Computed values

At the r²SCAN on r²SCAN+rVV10 geometries level, one N2 molecule in amorphous phase of GeS2 (remark: not checked against measurements; a learned potential made the glass; in some cells the top is approximate, as no saddle converged, or one of the path's saddles is unconfirmed, so the barrier may be too low, or the energy may include a settling of the glass) shows a permeation energy barrier ΔE_perm (top of the easiest pathway through the glass, with the free gas as zero), median value for 5 cells of 0.73 eV and a median diffusion barrier over 5 cells (highest point on the lowest-barrier path through the glass, relative to the lowest-energy site) of 0.73 eV.

According to r²SCAN molecular dynamics, one impact of a neutral 25 eV Ar atom on monolayer graphene in vacuum (incident along the surface normal, impact point 0.1 Å from the centre of the widest gap among the topmost atoms, path 1.32 Å from one top C and 1.36 Å from another top C, substrate at 0 K) (remark: not checked against measurements; one trajectory, not a mean) has a kinetic energy of the scattered Ar of 1.69 eV, a fraction of incident energy retained by the reflected Ar of 6.7 %, an Ar reflection angle (from the surface normal) of 3 degrees and an angular deflection of the scattered argon from its initial direction of 177 degrees.

According to RPBE//r²SCAN+rVV10, the reaction Al(CH3)3(g) → Al(CH3)2* + CH3* (dissociative adsorption; Al(CH3)2 goes to the As atom and CH3 to the Ga atom) at two bonded surface atoms (bare Ga and bare As) on (111)A-oriented GaAs with a clean 2×2 surface (surface supercell of 1.66 nm²) (remark: not checked against measurements) has an E_ads of the unreacted molecule (negative = bound) of 0.25 eV and a product energy referenced to the separated reactants of -0.13 eV.

According to LAK on r²SCAN geometries, an O atom (of a hydroxyl; neighbours Ga at 1.95 Å (which has 3 O), In at 2.16 Å (5 O); H at 1.015 Å; 1.02 Å from the defect) at interstitial H (charge -1; as a hydroxyl; nearest metals Ga at 2.3 Å, In at 2.4 Å, Ga at 2.6 Å, In at 2.6 Å and In at 3.4 Å) in a-In-Ga-O (cation ratio In:Ga = 3:1) (remark: such values missed their lab check; a learned potential made the glass; it may ionize in a larger cell; metals trap two of the electrons, and in HSE06 such forms are almost never as stable as charge +1) has a C_Q(¹⁷O) of 4.79 MHz and a quadrupolar asymmetry parameter ηQ of 0.59.

According to rev-vdW-DF2, an ordered monolayer of the phosphonic acid C6H7O3P (R-PO(OH)2 → RPO3H* + H*, R = phenyl, H* on a surface anion) on pristine m-ZrO2(001) (surface density 2.48 molecules per nm², 2 in each cell) (remark: protons moved, so the layer isn't quite the equation's product; includes a rearrangement of the surface) has an average number of bonds to the surface of 4 per molecule and an average length of the bonds between the molecule's oxygen and surface zirconium of 2.27 Å.

According to r²SCAN+rVV10, the reaction AsH3(g) → AsH2* + H* (dissociative adsorption; AsH2 goes to the Al atom and H to the N atom) at two top atoms that face each other across a trough (bare Al and bare N) on clean (10-10) surface of AlN (simulation cell of area 1.23 nm²) (remark: charges from the smooth valence density) has a combined Bader charge of the gas-phase-derived atoms at the saddle point of -0.07 e and a net Bader charge on the gas-derived atoms with the products adsorbed of -0.26 e.

At the r²SCAN+rVV10 level, the reaction Si2H6(g) → SiH3* + SiH3* (dissociative adsorption; SiH3 goes to the In atom and SiH3 to the P atom) at two bonded surface atoms (bare In and bare P) on clean (110) surface of InP (simulation cell of area 1.47 nm²) shows a vibrational zero-point contribution to the adsorption energy ΔE_ads in the pre-reaction complex of 0.02 eV and a zero-point correction to the reaction energy from the separated reactants to the product of 0.02 eV.

At the LDA on r²SCAN+rVV10 geometries level, a hexagonal wurtzite Al0.86B0.14N(0001) slab between the Si-terminated (111) surfaces of two NiSi2 electrodes shorted together (8 cation monolayers, zigzag cation ordering, C1 (fluorite) NiSi2 electrodes strained to the film's in-plane lattice, abrupt single-domain) (remark: the same calculation in HSE06 missed its lab check; the electrode is strained by up to 5.8%; an electrode reconstructed) shows an electron SBH at the interface on the tail side of the polarization vector of 1.84 eV, an electron barrier height for polarization directed toward the interface of 2.43 eV, a hole barrier Φh at the interface with negative bound polarization charge of 2.77 eV and a p-type SBH (polarization into the interface) of 2.18 eV.